Calculations on an In atom (neighbours O at 2.12, 2.15 and 2.17 Å; H at 1.78 Å; nearest metal Ga at 3.34 Å; 1.78 Å from the defect) at an O vacancy holding one H (charge 0; as H on metal; the missing O was bonded to 4 In; nearest metals In at 2.1 Å, In at 2.2 Å, In at 2.6 Å, In at 2.7 Å and Ga at 3.6 Å) in low-density amorphous InGaZnO4 (5.53 g/cm³) with HSE06 on r2SCAN geometries (remark: a learned potential made the glass; this form is never the stable one in HSE06) yield a spin-up minus spin-down s-electron count in the atomic PAW sphere of 0.024 electrons, a p contribution to the atom's net spin in its projector augmented-wave (PAW) sphere of 0.062 electrons and an on-site d spin population (PAW sphere) of 0.008 electrons.